First-principles data

According to r²SCAN, Ba5SrPd4 (C2/m) has a plasma frequency of 2.00 eV, a rms Fermi velocity of 3.62 ×10⁵ m/s, a resistivity times mean free path of 47.8 ×10⁻¹⁶ Ω m², a lowest plasma frequency of 1.96 eV, a highest plasma frequency of 2.04 eV and a resistivity times mean free path along best axis of 46.7 ×10⁻¹⁶ Ω m². At the r²SCAN level, YCo6Si6 (P6/mmm) shows a plasma frequency of 3.61 eV, a rms Fermi velocity of 4.61 ×10⁵ m/s, a resistivity times mean free path of 18.6 ×10⁻¹⁶ Ω m², a lowest plasma frequency of 1.96 eV, a highest plasma frequency of 5.60 eV and a resistivity times mean free path along best axis of 8.00 ×10⁻¹⁶ Ω m². At the r²SCAN level, Sc3Pd2Si4 (C2/m) shows a plasma frequency of 3.04 eV, a rms Fermi velocity of 4.25 ×10⁵ m/s, a resistivity times mean free path of 24.0 ×10⁻¹⁶ Ω m², a lowest plasma frequency of 2.14 eV, a highest plasma frequency of 3.52 eV and a resistivity times mean free path along best axis of 18.4 ×10⁻¹⁶ Ω m². According to r²SCAN, Ca8Ir2Pt (Cm) has a plasma frequency of 2.28 eV, a rms Fermi velocity of 3.03 ×10⁵ m/s, a resistivity times mean free path of 30.4 ×10⁻¹⁶ Ω m², a lowest plasma frequency of 2.07 eV, a highest plasma frequency of 2.65 eV and a resistivity times mean free path along best axis of 23.8 ×10⁻¹⁶ Ω m². According to r²SCAN, Sc2Cu5Al5 (Pmmm) has a plasma frequency of 4.62 eV, a rms Fermi velocity of 6.36 ×10⁵ m/s, a resistivity times mean free path of 15.2 ×10⁻¹⁶ Ω m², a lowest plasma frequency of 4.40 eV, a highest plasma frequency of 5.01 eV and a resistivity times mean free path along best axis of 13.8 ×10⁻¹⁶ Ω m². According to r²SCAN, TiNi4Zn5 (P4/mmm) has a plasma frequency of 4.05 eV, a rms Fermi velocity of 4.17 ×10⁵ m/s, a resistivity times mean free path of 13.9 ×10⁻¹⁶ Ω m², a lowest plasma frequency of 3.91 eV, a highest plasma frequency of 4.31 eV and a resistivity times mean free path along best axis of 13.7 ×10⁻¹⁶ Ω m². According to r²SCAN, CaMo6S8 (R-3) has a plasma frequency of 1.53 eV, a rms Fermi velocity of 1.56 ×10⁵ m/s, a resistivity times mean free path of 35.7 ×10⁻¹⁶ Ω m², a lowest plasma frequency of 1.46 eV, a highest plasma frequency of 1.66 eV and a resistivity times mean free path along best axis of 29.3 ×10⁻¹⁶ Ω m². According to r²SCAN, BaSr2Ag3 (P4/mmm) has a plasma frequency of 3.91 eV, a rms Fermi velocity of 4.62 ×10⁵ m/s, a resistivity times mean free path of 16.3 ×10⁻¹⁶ Ω m², a lowest plasma frequency of 3.89 eV, a highest plasma frequency of 3.93 eV and a resistivity times mean free path along best axis of 16.0 ×10⁻¹⁶ Ω m². At the r²SCAN level, ScAgGe (P-6m2) shows a plasma frequency of 1.56 eV, a rms Fermi velocity of 3.38 ×10⁵ m/s, a resistivity times mean free path of 83.3 ×10⁻¹⁶ Ω m², a lowest plasma frequency of 0.99 eV, a highest plasma frequency of 1.77 eV and a resistivity times mean free path along best axis of 68.5 ×10⁻¹⁶ Ω m². According to r²SCAN, Hf6C4P (Cmcm) has a plasma frequency of 2.61 eV, a rms Fermi velocity of 4.81 ×10⁵ m/s, a resistivity times mean free path of 36.7 ×10⁻¹⁶ Ω m², a lowest plasma frequency of 1.41 eV, a highest plasma frequency of 3.14 eV and a resistivity times mean free path along best axis of 27.0 ×10⁻¹⁶ Ω m². At the r²SCAN level, Ca2ScPt4Si3 (P-4m2) shows a plasma frequency of 3.60 eV, a rms Fermi velocity of 4.70 ×10⁵ m/s, a resistivity times mean free path of 18.2 ×10⁻¹⁶ Ω m², a lowest plasma frequency of 2.72 eV, a highest plasma frequency of 3.97 eV and a resistivity times mean free path along best axis of 15.0 ×10⁻¹⁶ Ω m². At the r²SCAN level, RhPt (I4_1/amd) shows a plasma frequency of 7.83 eV, a rms Fermi velocity of 4.61 ×10⁵ m/s, a resistivity times mean free path of 4.06 ×10⁻¹⁶ Ω m², a lowest plasma frequency of 7.08 eV, a highest plasma frequency of 8.17 eV and a resistivity times mean free path along best axis of 3.80 ×10⁻¹⁶ Ω m². According to r²SCAN, LuNiB4 (Pbam) has a plasma frequency of 3.35 eV, a rms Fermi velocity of 3.75 ×10⁵ m/s, a resistivity times mean free path of 17.7 ×10⁻¹⁶ Ω m², a lowest plasma frequency of 2.26 eV, a highest plasma frequency of 4.36 eV and a resistivity times mean free path along best axis of 10.8 ×10⁻¹⁶ Ω m². According to r²SCAN, Au7Al3 (P6_3mc) has a plasma frequency of 4.90 eV, a rms Fermi velocity of 7.39 ×10⁵ m/s, a resistivity times mean free path of 17.4 ×10⁻¹⁶ Ω m², a lowest plasma frequency of 4.33 eV, a highest plasma frequency of 5.16 eV and a resistivity times mean free path along best axis of 15.9 ×10⁻¹⁶ Ω m². At the r²SCAN level, Sr2Pd2Au (Immm) shows a plasma frequency of 4.12 eV, a rms Fermi velocity of 7.24 ×10⁵ m/s, a resistivity times mean free path of 21.4 ×10⁻¹⁶ Ω m², a lowest plasma frequency of 3.50 eV, a highest plasma frequency of 4.66 eV and a resistivity times mean free path along best axis of 16.5 ×10⁻¹⁶ Ω m². According to r²SCAN, Ba3PdAg3 (C2/m) has a plasma frequency of 2.83 eV, a rms Fermi velocity of 4.16 ×10⁵ m/s, a resistivity times mean free path of 27.1 ×10⁻¹⁶ Ω m², a lowest plasma frequency of 2.35 eV, a highest plasma frequency of 3.21 eV and a resistivity times mean free path along best axis of 22.7 ×10⁻¹⁶ Ω m². At the r²SCAN level, Mn5SiB2 (I4/mcm) shows a plasma frequency of 2.60 eV, a rms Fermi velocity of 2.20 ×10⁵ m/s, a resistivity times mean free path of 17.9 ×10⁻¹⁶ Ω m², a lowest plasma frequency of 2.46 eV, a highest plasma frequency of 2.86 eV and a resistivity times mean free path along best axis of 15.2 ×10⁻¹⁶ Ω m². At the r²SCAN level, Hf6PdTe2 (P-62m) shows a plasma frequency of 3.09 eV, a rms Fermi velocity of 4.15 ×10⁵ m/s, a resistivity times mean free path of 21.9 ×10⁻¹⁶ Ω m², a lowest plasma frequency of 1.21 eV, a highest plasma frequency of 5.08 eV and a resistivity times mean free path along best axis of 8.19 ×10⁻¹⁶ Ω m². According to r²SCAN, Sr2Pd4Sn3Ge (P-4m2) has a plasma frequency of 4.87 eV, a rms Fermi velocity of 6.64 ×10⁵ m/s, a resistivity times mean free path of 14.1 ×10⁻¹⁶ Ω m², a lowest plasma frequency of 3.11 eV, a highest plasma frequency of 5.54 eV and a resistivity times mean free path along best axis of 10.8 ×10⁻¹⁶ Ω m². According to r2SCAN+rVV10, Ba2Y2Bi2S (I4/mmm) has a plasma frequency of 2.36 eV, a rms Fermi velocity of 3.03 ×10⁵ m/s, a resistivity times mean free path of 29.4 ×10⁻¹⁶ Ω m², a lowest plasma frequency of 1.74 eV, a highest plasma frequency of 2.62 eV and a resistivity times mean free path along best axis of 24.9 ×10⁻¹⁶ Ω m². According to r²SCAN, VCrPt2 (Cmmm) has a plasma frequency of 3.79 eV, a rms Fermi velocity of 2.90 ×10⁵ m/s, a resistivity times mean free path of 11.5 ×10⁻¹⁶ Ω m², a lowest plasma frequency of 3.44 eV, a highest plasma frequency of 4.37 eV and a resistivity times mean free path along best axis of 8.77 ×10⁻¹⁶ Ω m². At the r²SCAN level, Ba2Au2In3 (C2/m) shows a plasma frequency of 3.77 eV, a rms Fermi velocity of 5.19 ×10⁵ m/s, a resistivity times mean free path of 19.8 ×10⁻¹⁶ Ω m², a lowest plasma frequency of 2.98 eV, a highest plasma frequency of 4.24 eV and a resistivity times mean free path along best axis of 17.1 ×10⁻¹⁶ Ω m². According to r²SCAN, Ti6CN3 (P2_1/m) has a plasma frequency of 2.30 eV, a rms Fermi velocity of 2.37 ×10⁵ m/s, a resistivity times mean free path of 23.6 ×10⁻¹⁶ Ω m², a lowest plasma frequency of 1.82 eV, a highest plasma frequency of 2.57 eV and a resistivity times mean free path along best axis of 20.5 ×10⁻¹⁶ Ω m². According to r²SCAN, Y3NpPu2N6 (C2/m) has a plasma frequency of 0.85 eV, a rms Fermi velocity of 1.42 ×10⁵ m/s, a resistivity times mean free path of 143 ×10⁻¹⁶ Ω m², a lowest plasma frequency of 0.62 eV, a highest plasma frequency of 0.97 eV and a resistivity times mean free path along best axis of 109 ×10⁻¹⁶ Ω m².